m-hafnium(IV) oxide, carbon interstitial defect (C$_{\mathrm{i}}$), spin state with total moment 1 μB for defect charge -3 and 0 μB for defect charge -4, metastable form of the defect at charge -3 | HSE06 (remark: one charge is never the lowest (negative U); the same atoms are lower as another defect; the host also self-traps holes; from an extrapolated curve; such barriers missed their lab check, and real ones can be far lower) | E$_b$,p (classical, CC diagram, q = -4 before capture) 2.41 eV
β-trisilicon tetranitride, interstitial nitrogen (N$_{\mathrm{i}}$), spin state with total moment 1 μB for defect charge 0 and 0 μB for defect charge -1, metastable form of the defect at charge -1 | HSE06 (remark: such barriers missed their lab check, and real ones can be far lower) | classical barrier to electron trapping by the defect in charge state 0, from configuration-coordinate curves 1.17 eV | electron capture barrier from Marcus theory (initial charge state 0) 0.96 eV | Marcus barrier height for hole trapping at the defect with charge -1 0.89 eV
low quartz (silicon(IV) oxide), phosphorus substituting for silicon (PSi), net magnetization 0 μB (q = +1), 1 μB (q = 0) | HISS (remark: one charge is never the lowest (negative U); the carrier changes its orbital on the way; such barriers missed their lab check, and real ones can be far lower) | E$_b$,p (classical, CC diagram, q = 0 before capture) 1.48 eV
diamond cubic elemental silicon in Fd$\bar{3}$m, cubic, boron interstitial defect (B$_{\mathrm{i}}$), net magnetization 0 μB (q = +1), 1 μB (q = 0) | DD-r2SCAN (remark: one charge is never the lowest (negative U); the carrier changes its orbital on the way; such barriers missed their lab check, and real ones can be far lower) | E$_b$,p (classical, CC diagram, q = 0 before capture) 0.09 eV